compound & system & theory & remark & hafnium 4f binding energy minus its average over the interior of the amorphous HfO2 lacking the defect [eV] & Hf 4f core-level shift in the initial-state approximation, relative to the average for atoms inside the amorphous HfO2 in the absence of the defect [eV] & Hf 4f binding energy shift arising from final-state effects, relative to the average line inside the amorphous HfO2 in the absence of the defect [eV] \\
\hline
amorphous HfO2 on amorphous SiO2 & Hf atom (bonded to 7 O at 2.04 to 2.33 Å; 3.3 Å from the defect's centre; 0.2 Å into the amorphous HfO2 from the interface) at interstitial O (charge 0; 2.2 Å into the amorphous SiO2 from the interface) in a stack & PBEsol ΔSCF on HSE06 geometries & atoms' shifts narrowly missed their lab check; one small model of the interface; the frozen core made Hf's shifts 21% too large in test molecules & 0.77 & 0.66 & 0.11 \\